{"compound": "cubic Ir2Si", "space_group": "Fm-3m", "method": "r2SCAN meta-GGA", "formation energy [eV/atom]": -0.53}
{"compound": "chalcopyrite AgTlS2", "method": "DFT-LDA", "formation energy [eV/atom]": -0.22}
{"compound": "monoclinic Mg4Zn3CdTe8", "space_group": "C2", "method": "r2SCAN meta-GGA", "formation energy [eV/atom]": -0.80}
{"compound": "monoclinic CdPbAsP", "space_group": "Cc", "method": "r2SCAN meta-GGA", "formation energy [eV/atom]": -0.03}
{"compound": "rhombohedral Cs3InF4", "space_group": "R3m", "method": "PET-MAD-S 1.6+D3(BJ) (machine-learned potential)", "formation energy [eV/atom]": -2.69}
{"compound": "monoclinic Th4PNAs2O2", "space_group": "Pm", "method": "GGA-PBEsol", "formation energy [eV/atom]": -2.03}
{"compound": "monoclinic SrPt2In2", "space_group": "P21/m", "method": "SevenNet-0 (machine-learned potential)", "formation energy [eV/atom]": -0.70}
{"compound": "monoclinic Pd2GaS3", "space_group": "Cm", "method": "HSE06 hybrid DFT", "remark": "doubtful: it includes the strain energy of another functional's geometry", "formation energy [eV/atom]": -0.52}
{"compound": "tetragonal Mg5Sc4", "space_group": "I4/mmm", "method": "DFT-LDA", "formation energy [eV/atom]": -0.03}
{"compound": "tetragonal YAgSe2", "space_group": "P-421m", "method": "PET-OMat-S (machine-learned potential)", "formation energy [eV/atom]": -1.24}
{"compound": "hexagonal Ti2PtNiAl2", "space_group": "P-6m2", "method": "SOGGA", "remark": "doubtful: it includes the strain energy of another functional's geometry", "formation energy [eV/atom]": -0.69}
{"compound": "cubic PtSbTe", "space_group": "P213", "method": "GGA-PBEsol", "formation energy [eV/atom]": -0.42}
{"compound": "monoclinic InAl3GaSb5", "space_group": "Cm", "method": "r2SCAN meta-GGA", "formation energy [eV/atom]": -0.24}
{"compound": "tetragonal Mg6AuGa", "space_group": "I4/mmm", "method": "r²SCAN+D3(BJ)", "formation energy [eV/atom]": -0.19}
{"compound": "cubic CuZnAs", "space_group": "F-43m", "method": "GGA-PBEsol", "formation energy [eV/atom]": -0.04}
{"compound": "V4In2CN", "space_group": "P-3m1", "method": "HSE06 hybrid DFT", "remark": "doubtful: it includes the strain energy of another functional's geometry", "formation energy [eV/atom]": -0.55}
{"compound": "orthorhombic Lu2TlF7", "space_group": "Cmmm", "method": "PET-MAD-S 1.6 (machine-learned potential)", "formation energy [eV/atom]": -3.92}
{"compound": "orthorhombic TlGaO2", "space_group": "Ima2", "method": "r2SCAN meta-GGA", "formation energy [eV/atom]": -1.57}
{"compound": "In4P3As", "space_group": "P3m1", "method": "HSE06 hybrid DFT", "formation energy [eV/atom]": -0.33}
{"compound": "Si2CGe", "space_group": "Fmm2", "method": "PET-OMat-S (machine-learned potential)", "formation energy [eV/atom]": 0.35}
{"compound": "monoclinic KO3I", "space_group": "P21/m", "method": "SCAN", "remark": "doubtful: it includes the strain energy of another functional's geometry", "formation energy [eV/atom]": -1.11, "observed": "formation enthalpy -508.2 kJ/mol, or -1.053 eV/atom (monoclinic, 298 K)"}
{"compound": "orthorhombic WMoSeTe3", "space_group": "Pmn21", "system": "ultrathin sheet, 1 layer", "method": "HSE06 hybrid DFT", "remark": "doubtful: it includes the strain energy of another functional's geometry", "formation energy [eV/atom]": -0.33}
{"compound": "trigonal Fe5Co7", "space_group": "P3m1", "method": "SevenNet-l3i5 (machine-learned potential)", "formation energy [eV/atom]": 0.00}
{"compound": "monoclinic AuAsTe4", "space_group": "C2/m", "method": "GGA-PBEsol", "formation energy [eV/atom]": -0.03}